DFT results

LaGa4Al (space group Cmcm), (110) surface, 12.9 Å film by r²SCAN+SOC => theoretical electronic band gap 0.00 eV
Nb₆Mo₅Pt (space group Immm, no. 71), (001) face, 13.5 Å thick by DFT (PBEsol) => theoretical electronic band gap 0.00 eV
wurtzite boron phosphide (space group P6₃mc, no. 186), (101̄0) face, 13.8 Å thick by HSE06@PBE => theoretical electronic band gap 1.25 eV; vs expt.: bulk BP (zinc blende, F-43m): band gap 2.0 eV
FeCoRh₂As₄ (space group Cc, no. 9) by DFT (PBEsol) => theoretical electronic band gap 0.00 eV
CoSBr (space group C2/m, no. 12), 2D sheet, layer count 1 by r²SCAN+rVV10 => theoretical electronic band gap 1.17 eV
CsPbAs (space group R3m, no. 160), (010) face, 6.5 Å thick by HSE06 hybrid DFT => theoretical electronic band gap 0.90 eV
Ba₂Ag, film with its surfaces parallel to the (100) planes, around 12 Å in thickness by AM05 => theoretical electronic band gap 0.00 eV
tetragonal bismuthyl chloride, 2D sheet, layer count 1 by DFT-LDA => theoretical electronic band gap 2.65 eV; vs expt.: bulk BiOCl (tetragonal, P4/nmm): band gap 3.2 eV